Calculated properties

formula & symmetry & case & theory & remark & result \\
\hline
amorphous ternary oxide containing indium and zinc in a mole ratio of 1 to 1 & - & Zn atom (with a share of the trapped electrons; neighbours O at 1.97, 1.97 and 2.03 Å; nearest metal Zn at 2.77 Å; 1.75 Å from the defect) at an O vacancy with one H 2.3 Å away (charge -1; as H on metal; the missing O was bonded to 1 In and 3 Zn; the metals nearest to the vacant site are In at 1.5 Å, Zn at 1.7 Å, Zn at 1.9 Å, Zn at 2.4 Å and Zn at 3.4 Å) & HSE06 ΔSCF on r2SCAN geometries & not checked against measurements; a learned potential made the glass; it may ionize in a larger cell; metals trap two of the electrons, and in HSE06 such forms are almost never as stable as charge +1; without the cell's charged background, about 0.2 eV higher per unit of positive charge & core-level Zn 2p binding-energy shift (relative to its element's mean in the defect-free film) -0.10 eV \\
amorphous oxide with a metal composition of In:Ga:Zn = 1:2:1 & - & Zn atom (neighbours O at 1.94, 1.95, 1.96 and 2.06 Å; nearest metal Ga at 2.98 Å), defect-free, quenched sample 7 & LAK ΔSCF on r2SCAN geometries & not checked against measurements; a learned potential made the glass & core-level Zn 2p binding-energy shift (relative to its element's mean in the defect-free film) -0.12 eV \\
amorphous ternary oxide containing indium and zinc in a mole ratio of 1 to 2 & - & Zn atom (neighbours O at 1.93, 1.99, 2.15 and 2.38 Å; H at 1.68 Å; nearest metal Zn at 2.62 Å; 1.68 Å from the defect) at an O vacancy holding two H (charge 0; as two H on metals; the missing O was bonded to 2 In and 2 Zn; nearest metals In at 2.1 Å, Zn at 2.2 Å, Zn at 2.4 Å, In at 2.8 Å and Zn at 3.0 Å) & HSE06 ΔSCF on r2SCAN geometries & not checked against measurements; a learned potential made the glass; includes a lasting rearrangement of the glass & core-level Zn 2p binding-energy shift (relative to its element's mean in the defect-free film) 0.23 eV \\
amorphous ternary oxide containing indium and zinc in a mole ratio of 1 to 5 & - & Zn atom (neighbours O at 1.88, 1.93, 2.04 and 2.09 Å; nearest metal Zn at 2.81 Å), defect-free, quenched sample 5 & LAK ΔSCF on r2SCAN geometries & not checked against measurements; a learned potential made the glass & core-level Zn 2p binding-energy shift (relative to its element's mean in the defect-free film) 0.24 eV \\
amorphous oxide with a metal composition of In:Ga:Zn = 2:1:3 & - & Zn atom (neighbours O at 1.98, 2.00, 2.08 and 2.14 Å; H at 1.87 Å; nearest metal In at 2.92 Å; 1.86 Å from the defect) at interstitial H (charge -1; as H on metal; nearest metals Zn at 1.9 Å, In at 1.9 Å, Zn at 2.1 Å, Zn at 2.2 Å and In at 3.4 Å) & HSE06 ΔSCF on r2SCAN geometries & not checked against measurements; a learned potential made the glass; usually not the lowest form at this charge; includes a lasting rearrangement of the glass; without the cell's charged background, about 0.2 eV higher per unit of positive charge & core-level Zn 2p binding-energy shift (relative to its element's mean in the defect-free film) 0.01 eV \\
amorphous ternary oxide containing indium and zinc in a mole ratio of 1 to 3 & - & metal with a share of the trapped electrons at an O vacancy (charge 0) & HSE06 ΔSCF on r2SCAN geometries & not checked against measurements; a learned potential made the glass; some sites may ionize in a larger cell; some sites aren't minima in HSE06; some sites include a lasting rearrangement of the glass & core-level Zn 2p binding-energy shift (relative to its element's mean in the defect-free film, mean over 16 sites where that is Zn) 0.05 eV; core-level Zn 2p binding-energy shift (relative to its element's mean in the defect-free film, lowest of 16 sites where that is Zn) -0.32 eV; core-level Zn 2p binding-energy shift (relative to its element's mean in the defect-free film, highest of 16 sites where that is Zn) 0.54 eV; scatter (1σ) of the core-level Zn 2p binding-energy shift (over 16 sites where that is Zn) 0.25 eV \\
amorphous ternary oxide containing gallium and zinc in a mole ratio of 1 to 1 & - & Zn atom (neighbours O at 1.97, 1.98 and 2.06 Å; H at 1.62 Å; nearest metal Ga at 3.02 Å; 1.62 Å from the defect) at interstitial H (charge -1; as H on metal; nearest metals Zn at 1.6 Å, Zn at 1.7 Å, Ga at 3.2 Å, Ga at 3.2 Å and Ga at 3.5 Å) & LAK ΔSCF on r2SCAN geometries & not checked against measurements; a learned potential made the glass; usually not the lowest form at this charge; includes a lasting rearrangement of the glass; without the cell's charged background, about 0.2 eV higher per unit of positive charge & core-level Zn 2p binding-energy shift (relative to its element's mean in the defect-free film) 0.09 eV \\
amorphous Ga-Zn oxide (Ga:Zn = 2:1) & - & Zn atom (neighbours O at 1.85, 1.90 and 1.95 Å; nearest metal Ga at 2.85 Å; 2.48 Å from the defect) at an O vacancy (charge +2; the missing O was bonded to 2 Ga and 1 Zn; nearest metals Ga at 1.9 Å, Ga at 2.1 Å, Zn at 2.5 Å, Ga at 3.4 Å and Ga at 3.5 Å) & HSE06 ΔSCF on r2SCAN geometries & not checked against measurements; a learned potential made the glass; without the cell's charged background, about 0.2 eV higher per unit of positive charge & core-level Zn 2p binding-energy shift (relative to its element's mean in the defect-free film) 0.83 eV \\
amorphous InGaZnO$_{4}$ quenched at 270 K/ps & - & Zn atom (with a share of the trapped electrons; neighbours O at 1.91 and 1.93 Å; nearest metal In at 2.61 Å; 1.48 Å from the defect) at an O vacancy with one H 3.6 Å away (charge -1; as H on metal; the missing O was bonded to 2 In and 1 Ga; the metals nearest to the vacant site are Zn at 1.5 Å, In at 1.9 Å, Zn at 2.1 Å, Zn at 2.6 Å and Ga at 3.0 Å) & HSE06 ΔSCF on r2SCAN geometries & not checked against measurements; a learned potential made the glass; metals trap two of the electrons, and in HSE06 such forms are almost never as stable as charge +1; includes a lasting rearrangement of the glass; without the cell's charged background, about 0.2 eV higher per unit of positive charge & core-level Zn 2p binding-energy shift (relative to its element's mean in the defect-free film) 0.41 eV \\
amorphous ternary oxide containing gallium and zinc in a mole ratio of 1 to 5 & - & Zn atom (neighbours O at 1.83, 1.95 and 1.95 Å; nearest metal Zn at 2.76 Å; 3.89 Å from the defect) at an O vacancy (charge +2; the missing O was bonded to 2 Ga and 1 Zn; nearest metals Zn at 2.3 Å, Ga at 2.9 Å, Ga at 2.9 Å, Zn at 3.0 Å and Zn at 3.2 Å) & LAK ΔSCF on r2SCAN geometries & not checked against measurements; a learned potential made the glass; includes a lasting rearrangement of the glass; without the cell's charged background, about 0.2 eV higher per unit of positive charge & core-level Zn 2p binding-energy shift (relative to its element's mean in the defect-free film) 0.71 eV \\
amorphous oxide with a metal composition of In:Ga:Zn = 1:3:6 & - & Zn atom (neighbours O at 1.93, 2.01 and 2.09 Å; H at 1.63 Å; nearest metal In at 3.14 Å; 1.63 Å from the defect) at an O vacancy holding one H (charge -1; as H on metal; the missing O was bonded to 4 Zn; nearest metals Zn at 1.6 Å, Zn at 1.8 Å, Zn at 1.8 Å, Zn at 2.3 Å and Zn at 3.1 Å) & r2SCAN ΔSCF & not checked against measurements; a learned potential made the glass; metals trap two of the electrons, and in HSE06 such forms are almost never as stable as charge +1; without the cell's charged background, about 0.2 eV higher per unit of positive charge & core-level Zn 2p binding-energy shift (relative to its element's mean in the defect-free film) -0.05 eV \\
beta-Ga2O3 & C2/m & Zn on Ga's site next to Zr on Ga's site, charge 0, on the Ga site with 6 O at 1.94 to 2.07 Å, atom: Zn with 6 O at 1.99 to 2.29 Å, part of the defect & r2SCAN ΔSCF & such values missed their lab check, which had only other elements & core-level Zn 2p binding-energy shift (relative to Zn on Ga's site at charge -1) 0.58 eV; initial-state part of the Zn 2p shift (relative to Zn on Ga's site at charge -1) 0.62 eV; final-state (screening) part of the Zn 2p shift (relative to Zn on Ga's site at charge -1) -0.04 eV \\
amorphous oxide with a metal composition of In:Ga:Zn = 1:1:2 & - & Zn atom (with a share of the trapped electrons; neighbours O at 1.97, 2.01 and 2.49 Å; nearest metal Ga at 2.58 Å; 1.67 Å from the defect) at an O vacancy with one H 2.2 Å away (charge -1; as H on metal; the missing O was bonded to 2 Ga and 1 Zn; the metals nearest to the vacant site are Ga at 1.6 Å, Zn at 1.7 Å, Ga at 2.7 Å, Zn at 3.1 Å and Zn at 3.2 Å) & r2SCAN ΔSCF & not checked against measurements; a learned potential made the glass; metals trap two of the electrons, and in HSE06 such forms are almost never as stable as charge +1; includes a lasting rearrangement of the glass; without the cell's charged background, about 0.2 eV higher per unit of positive charge & core-level Zn 2p binding-energy shift (relative to its element's mean in the defect-free film) 0.13 eV \\
amorphous ternary oxide containing indium and zinc in a mole ratio of 2 to 1 & - & Zn atom (neighbours O at 1.88, 1.91 and 2.01 Å; H at 1.93 Å; nearest metal In at 3.14 Å; 1.93 Å from the defect) at an O vacancy holding one H (charge +1; as H on metal; the missing O was bonded to 3 In and 1 Zn; nearest metals Zn at 2.0 Å, In at 2.1 Å, In at 2.2 Å, In at 2.8 Å and In at 3.5 Å) & r2SCAN ΔSCF & not checked against measurements; a learned potential made the glass; without the cell's charged background, about 0.2 eV higher per unit of positive charge & core-level Zn 2p binding-energy shift (relative to its element's mean in the defect-free film) 0.34 eV \\
amorphous In-Ga-Zn oxide (In:Ga:Zn = 1:1:4) & - & Zn atom (neighbours O at 1.89, 1.95, 2.09 and 2.14 Å; nearest metal Zn at 2.73 Å), defect-free, quenched sample 5 & LAK ΔSCF on r2SCAN geometries & not checked against measurements; a learned potential made the glass & core-level Zn 2p binding-energy shift (relative to its element's mean in the defect-free film) 0.32 eV \\
Al$_{2}$O$_{3}$ on In$_{3}$GaZn$_{2}$O$_{8}$ (both amorphous) & - & Zn atom (bonded to 4 O at 1.92 to 2.26 Å; 2.6 Å from the defect's centre; 0.9 Å into the amorphous In3GaZn2O8 from the interface) at an O vacancy (charge +2; 0.4 Å into the amorphous Al2O3 from the interface) in a stack & HSE06 ΔSCF & atoms' shifts narrowly missed their lab check; one small model of the interface; includes a wider rearrangement of the stack & core-level Zn 2p binding-energy shift (relative to the mean line inside the amorphous In3GaZn2O8 without the defect) 1.02 eV \\
amorphous oxide with a metal composition of In:Ga:Zn = 3:1:1 & - & Zn atom (neighbours O at 1.97, 2.00 and 2.01 Å; H at 1.67 Å; nearest metal Zn at 3.29 Å; 1.67 Å from the defect) at an O vacancy holding two H (charge 0; as two H on metals; the missing O was bonded to 3 In and 1 Zn; nearest metals In at 2.1 Å, In at 2.1 Å, Zn at 2.3 Å, In at 2.5 Å and Zn at 2.9 Å) & HSE06 ΔSCF on r2SCAN geometries & not checked against measurements; a learned potential made the glass & core-level Zn 2p binding-energy shift (relative to its element's mean in the defect-free film) -0.04 eV \\
amorphous In-Ga-Zn oxide (In:Ga:Zn = 3:2:1) & - & Zn atom (neighbours O at 2.01, 2.02, 2.04, 2.15 and 2.22 Å; nearest metal Ga at 2.96 Å; 3.84 Å from the defect) at an O vacancy (charge +2; the missing O was bonded to 1 In and 2 Ga; nearest metals Ga at 1.7 Å, In at 2.3 Å, Ga at 2.9 Å, Ga at 3.0 Å and In at 3.5 Å) & HSE06 ΔSCF on r2SCAN geometries & not checked against measurements; a learned potential made the glass; without the cell's charged background, about 0.2 eV higher per unit of positive charge & core-level Zn 2p binding-energy shift (relative to its element's mean in the defect-free film) 0.15 eV \\
amorphous ternary oxide containing gallium and zinc in a mole ratio of 1 to 2 & - & nearest metal to an H on metal at interstitial H (charge -1) & LAK ΔSCF on r2SCAN geometries & not checked against measurements; a learned potential made the glass; without the cell's charged background, about 0.2 eV higher per unit of positive charge; some sites include a lasting rearrangement of the glass; most sites probably have a lower form & core-level Zn 2p binding-energy shift (relative to its element's mean in the defect-free film, mean over the 19 sites where it's bonded to 3 O and 1 H) 0.00 eV; core-level Zn 2p binding-energy shift (relative to its element's mean in the defect-free film, mean over the 3 sites where it's bonded to 4 O and 1 H) -0.18 eV \\
amorphous In-Ga-Zn oxide (In:Ga:Zn = 2:1:2) & - & Zn atom (neighbours O at 1.95, 1.97, 2.03 and 2.07 Å; nearest metal Zn at 2.88 Å; 2.66 Å from the defect) at interstitial H (charge +1; as a hydroxyl; nearest metals In at 2.6 Å, Zn at 2.7 Å, In at 2.7 Å, Ga at 2.7 Å and In at 3.0 Å) & LAK ΔSCF on r2SCAN geometries & not checked against measurements; a learned potential made the glass; without the cell's charged background, about 0.2 eV higher per unit of positive charge & core-level Zn 2p binding-energy shift (relative to its element's mean in the defect-free film) 0.66 eV \\
amorphous oxide with a metal composition of In:Ga:Zn = 5:1:3 & - & Zn atom (neighbours O at 1.90, 2.03, 2.06 and 2.20 Å; H at 1.73 Å; nearest metal Zn at 2.93 Å; 1.73 Å from the defect) at interstitial H (charge -1; as H on metal; nearest metals Zn at 1.7 Å, Zn at 1.9 Å, In at 2.3 Å, Ga at 2.4 Å and Zn at 3.1 Å) & r2SCAN ΔSCF & not checked against measurements; a learned potential made the glass; usually not the lowest form at this charge; without the cell's charged background, about 0.2 eV higher per unit of positive charge & core-level Zn 2p binding-energy shift (relative to its element's mean in the defect-free film) 0.10 eV \\
amorphous ternary oxide containing gallium and zinc in a mole ratio of 5 to 1 & - & Zn atom (with a share of the trapped electrons; neighbours O at 1.95, 2.08 and 2.39 Å; nearest metal Ga at 2.36 Å; 2.25 Å from the defect) at interstitial H (charge -1; as a hydroxyl; nearest metals Zn at 2.2 Å, Ga at 2.6 Å, Ga at 2.7 Å, Ga at 2.8 Å and Ga at 2.9 Å) & HSE06 ΔSCF on r2SCAN geometries & not checked against measurements; a learned potential made the glass; metals trap two of the electrons; includes a lasting rearrangement of the glass; without the cell's charged background, about 0.2 eV higher per unit of positive charge & core-level Zn 2p binding-energy shift (relative to its element's mean in the defect-free film) 0.21 eV \\
zinc-blende ZnSe & - & Se-on-Zn antisite, charge +2, atom: Zn with 4 Se at 2.43 to 2.55 Å, 4.1 Å from the defect & HSE06 ΔSCF on r2SCAN geometries & such values missed their lab check, which had only other elements & core-level Zn 2p binding-energy shift (relative to the perfect crystal) 0.74 eV \\
amorphous oxide with a metal composition of In:Ga:Zn = 2:1:1 & - & Zn atom (neighbours O at 1.87, 1.87 and 1.99 Å; nearest metal Zn at 2.86 Å; 2.24 Å from the defect) at an O vacancy (charge +2; the missing O was bonded to 1 In, 2 Ga and 1 Zn; nearest metals In at 1.9 Å, Ga at 2.2 Å, Zn at 2.2 Å, Ga at 2.3 Å and Zn at 2.9 Å) & r2SCAN ΔSCF & not checked against measurements; a learned potential made the glass; without the cell's charged background, about 0.2 eV higher per unit of positive charge & core-level Zn 2p binding-energy shift (relative to its element's mean in the defect-free film) 0.99 eV \\